Simulation summary

| Compound | Symmetry | Case | Method | Net spin on all the Be atoms [electrons] | Net spin on all the Ga atoms [electrons] | Net spin on all the N atoms [electrons] | Net spin on all the Zn atoms [electrons] |
|---|---|---|---|---|---|---|---|
| wurtzite gallium(III) nitride | P63mc | Be_Ga-Zn_Ga associate, -1 charge state, S = 1/2, symmetry close to C1 | r2SCAN on HSE06 geometries | -0.01 | -0.01 | 0.97 | 0.04 |